Compound  Space group  Case  Method  Surface energy [J/m^2]
AgMnO4P(010) slab  P-1, triclinic  Ag termination above O (out of AgO), Ag (out of AgO) and PO  r2SCAN+U  0.77
BaCa2Se3(10-10) slab  P-3m1, trigonal  half a layer of BaSe termination above CaSe  r2SCAN+rVV10  0.93
BaSe  Pm-3m  (211) surface, ending in half a plane of BaSe over BaSe  r2SCAN+rVV10  0.56
galena (PbS)  Fm-3m, cubic  (210) surface, half a layer of PbS termination above PbS  r2SCAN+rVV10  0.50